Simulation summary

Calculations on a surface Al atom (bonded to H and 3 O; 0.6 Å above the adsorbate-free surface's top heavy atom) beside reacted AlHMe2 (split into CH3Al (on O), H (on Al) and CH3 (on Al)) on bare α-Al2O3(0001) (coverage 0.73 per nm²) with r2SCAN+rVV10 (remark: other products may be lower) yield a bond length Al-H of 1.59 Å, a shortest bond length Al-O of 1.73 Å and a longest bond length Al-O of 1.88 Å.
With r2SCAN+rVV10, we obtain for an Al atom (bonded to H and 2 C, and to 3 Si of the surface) of intact adsorbed AlHMe2 on clean Si(100)-p(2×2) surface with asymmetric dimers (at a coverage of 0.85/nm²) (remark: at best metastable, as a reacted form is lower) a bond length Al-H of 1.82 Å, a shortest bond length Al-C of 1.93 Å, a longest bond length Al-C of 2.18 Å, a shortest bond length Al-Si (to the surface) of 2.42 Å, a longest bond length Al-Si (to the surface) of 2.68 Å and a height above the adsorbate-free surface's top heavy atom of 0.6 Å.